First-principles data

r2SCAN gives the (0001) face of In5Ba6N in R-3c (outermost layer a half layer of In, subsurface 3 Ba) a work function of 3.60 eV. r2SCAN predicts that the (010) face of Al3GaMn4 in Pmmm (outermost layer Mn2Al2, subsurface Mn2GaAl) has a work function of 4.54 eV. r2SCAN gives the (331) face of pyrochlore Pt2Nd2O7 (outermost layer 2 O, subsurface NdPt (out of NdPt3) and 2 O) a work function of 5.10 eV. r2SCAN predicts that the (110) face of InNi4Y in F-43m (outermost layer a half layer of Ni, subsurface YNi2In) has a work function of 4.02 eV. r2SCAN gives the (10-11) face of hexagonal Laves phase Fe2Nb (outermost layer a half layer of Nb, subsurface 2 Fe) a work function of 4.11 eV. r2SCAN gives the (010) face of RuMo3Nb4 in Pmmm (outermost layer Nb2Mo2, subsurface Nb2MoRu) a work function of 4.52 eV. r2SCAN predicts that the (211) surface of Cs9Tl4O3 in I23 (ending in Tl over 2 Cs) has a work function of 1.69 eV. r2SCAN gives the (100) face of CoNb4P in P4/mcc (outermost layer P, subsurface Nb) a work function of 4.53 eV. r2SCAN predicts that the (001) face of C11b PdTi2 (outermost layer Pd, subsurface Ti) has a work function of 4.53 eV. r2SCAN gives the (0001) face of CuNi3Ca2Si2 in P3m1 (outermost layer Ca, subsurface Ni) a work function of 3.30 eV. r2SCAN gives the (111) face of C15 Ni2Sc (outermost layer Sc, subsurface Ni) a work function of 3.69 eV. r2SCAN gives the (100) face of Ti3Y2Si4 in P2_1/c (outermost layer Si, subsurface Y) a work function of 4.32 eV.